Computed values

NiMn (10-10) surface (R-3m), 4.9 Å thick film
functional: MEAM (force field)
surface formation energy: 1.71 J/m²

TiWRu2 (110) surface (P4/mmm), 8.4 Å thick film
functional: r2SCAN
remark: doubtful: it includes the strain energy of another functional's geometry
surface formation energy: 2.59 J/m²

PtPdSi2 (001) surface (P21/m), 12.1 Å thick film
functional: PBE
surface formation energy: 1.53 J/m²

Ca2N (11-20) surface (R-3m), 8.9 Å thick film
functional: PBEsol
surface formation energy: 0.90 J/m²

ordered Hf0.5Zr0.5O2 (110) surface (I41/a), 3.6 Å thick film
functional: PBE
surface formation energy: 0.81 J/m²

HfTaNbC3 (Imm2), (010) surface, 9.0 Å film
functional: r2SCAN+rVV10
remark: doubtful: it includes the strain energy of another functional's geometry
surface formation energy: 1.90 J/m²

TaMo2 (001) surface (Cmcm), 6.7 Å thick film
functional: PBEsol
surface formation energy: 3.20 J/m²

In2Te2S (010) surface (Cm), 4.3 Å thick film
functional: LDA
remark: doubtful: it includes the strain energy of another functional's geometry
surface formation energy: 0.34 J/m²

MgO (110) surface (Fm-3m), 6.0 Å thick film
functional: SevenNet-l3i5 (machine-learned potential)
surface formation energy: 2.00 J/m²
experiment: MgO (Fm-3m): mean surface energy = 1 J/m² (298 K, in vacuum)

orthorhombic ZnGeN2 (100) surface (Pna21), 10.9 Å thick film
functional: MACE-MPA-0+D3(BJ) (machine-learned potential)
surface formation energy: 1.90 J/m²

CuGaSSe (11-20) surface (P3m1), 3.9 Å thick film
functional: PET-OMAD-S (machine-learned potential)
surface formation energy: 0.21 J/m²

Al5P3As2 (Imm2), (100) surface, 7.9 Å film
functional: r2SCAN
surface formation energy: 0.95 J/m²

TiSiC2 (11-20) surface (P63mc), 6.5 Å thick film
functional: PET-OMat-S+D3(BJ) (machine-learned potential)
surface formation energy: 2.27 J/m²

TiPdSi2 (Pmc21), (110) surface, 8.8 Å film
functional: PET-OMat-S (machine-learned potential)
surface formation energy: 1.05 J/m²

CsI3 (Pnma), (010) surface, 10.2 Å film
functional: LDA
remark: doubtful: it includes the strain energy of another functional's geometry
surface formation energy: 0.11 J/m²

PdAsSe (110) surface (P213), 12.9 Å thick film
functional: r2SCAN
surface formation energy: 0.75 J/m²

TiSe (001) surface (Pnma), 9.3 Å thick film
functional: LDA
remark: doubtful: it includes the strain energy of another functional's geometry
surface formation energy: 1.36 J/m²

Zn3O2S (100) surface (Imm2), 5.2 Å thick film
functional: PBE
surface formation energy: 0.57 J/m²

CrCTe (100) surface (Pmn21), 8.5 Å thick film
functional: AM05
remark: doubtful: it includes the strain energy of another functional's geometry
surface formation energy: 0.63 J/m²

chalcopyrite CuGaSe2 (110) surface, 5.9 Å thick film
functional: PBEsol
surface formation energy: 0.40 J/m²

ordered MgS0.8Se0.2 (11-20) surface (R3m), 6.0 Å thick film
functional: PET-OMAD-S+D3(BJ) (machine-learned potential)
surface formation energy: 0.82 J/m²

MoFe3 (P63/mmc), (0001) surface, 6.1 Å film
functional: CHGNet 0.3.0 (machine-learned potential)
surface formation energy: 1.47 J/m²

MoCrO4 (100) surface (Cmmm), 9.7 Å thick film
functional: PBE
remark: not the ground state
surface formation energy: 1.14 J/m²

α-Ti (10-10) surface, 7.6 Å thick film
functional: PBEsol
remark: doubtful: it includes the strain energy of another functional's geometry
surface formation energy: 2.18 J/m²
experiment: Ti (P63/mmc): mean surface energy = 1.7 J/m²

KMnS2 (001) surface (C2/c), 4.9 Å thick film
functional: RPBE+U
remark: doubtful: it includes the strain energy of another functional's geometry
surface formation energy: 0.04 J/m²

C54 TiSi2 (001) surface (Fddd), 6.4 Å thick film
functional: PET-OMat-S (machine-learned potential)
surface formation energy: 1.73 J/m²

Pb2SeTe (R-3m), (11-20) surface, 9.0 Å film
functional: PBEsol
surface formation energy: 0.36 J/m²

rock salt EuO (110) surface, 7.0 Å thick film
functional: r2SCAN
remark: doubtful: it includes the strain energy of another functional's geometry
surface formation energy: 1.10 J/m²

CoCu (10-10) surface (P63/mmc), 8.5 Å thick film
functional: MEAM (force field)
surface formation energy: 1.56 J/m²

PbSi2Ge3 (010) surface (Imm2), 12.2 Å thick film
functional: SevenNet-0 (machine-learned potential)
surface formation energy: 0.72 J/m²

Fe3NiB2 (110) surface (Fmm2), 5.3 Å thick film
functional: MACE-MPA-0 (machine-learned potential)
surface formation energy: 2.65 J/m²

L12 Pd3Fe (111) surface, 11.2 Å thick film
functional: LDA (VWN)
remark: doubtful: it includes the strain energy of another functional's geometry
surface formation energy: 1.94 J/m²